6H-Ba3Cr2WO9 [P6_3/mmc, No. 194], (11-20) surface, outermost layer 2 O, subsurface O, from the bulk band edges
functional: r2SCAN+U
electron affinity: 2.99 eV

NH4ScAs2O7 [P2_1/c, No. 14], F_O, site 4e at 0.15 0.6 0.02, in equilibrium with the phases into which the crystal would decompose
functional: r2SCAN with HSE06 band edges
remark: The perfect crystal gains by a distortion that a defect or a carrier set off in another calculation, so it is probably unstable at 0 K, and these numbers are for the undistorted form
formation energy with Fermi level at valence band top (charge +1): -1.86 eV
formation energy with Fermi level at valence band top (charge 0): 1.57 eV
formation energy with Fermi level at valence band top (charge -1): 4.18 eV

YRh4B4 [P42/nmc], (100) surface, ending in B over half a plane of Rh and YRh2B2
functional: r2SCAN
outer atoms move out from slab middle (B): -0.48 Å

zinc blende GaAs [F-43m, No. 216], C_As–Vac_As complex
functional: HSE06
metastable transition level above valence band (-1/-2): 1.09 eV
metastable transition level below conduction band (-1/-2): 0.26 eV

FeOCl-type TiNBr, Vac_N, in equilibrium with the phases into which the crystal would decompose
functional: r2SCAN+rVV10 with HSE06 band edges
remark: further charges may be stable
formation energy with Fermi level at valence band top (charge +3): -2.25 eV

In2AlN3 [Cmc2_1, No. 36], Al_In–In_Al double antisite, charge: 0
functional: r2SCAN
energy to exchange two nearby atoms: 0.69 eV

HfTiO4 [I41/a], self-trapped electron
functional: r2SCAN
trapping energy: 0.65 eV
level below conduction band: 1.49 eV
distortion energy: 0.84 eV
hopping barrier: 0.25 eV

ordered Hf0.5Zr0.5O2 [I4_1md, No. 109], (110) surface, outermost layer 2 O, subsurface HfZr, from the bulk band edges
functional: HSE06
electron affinity: 3.17 eV

ordered In0.5Ga1.5O3 [Cm, No. 8], Vac_O, site 2a at 0.31 0 0.41, in the growth that favours it most
functional: r2SCAN with HSE06 band edges
remark: further charges may be stable; The perfect crystal gains by a distortion that a defect or a carrier set off in another calculation, so it is probably unstable at 0 K, and these numbers are for the undistorted form
formation energy with Fermi level in mid gap: -1.24 eV

Ti2Pt2GaBi [I-42d, No. 122], (112) surface, outermost layer GaBi, subsurface Pt, from the bulk band edges
functional: HSE06
electron affinity: 3.84 eV

ZB InP, Zn_In–Zn_In complex
functional: r2SCAN
binding energy (positive if they attract) (Zn_In(-1) + Zn_In(-1) → Zn_In–Zn_In(-2)): -0.30 eV

keutschite (AgCu2AsS4), Sr_Ag
functional: r2SCAN with HSE06 band edges
transition level above valence band (+1/0): 1.18 eV
transition level below conduction band (+1/0): 0.01 eV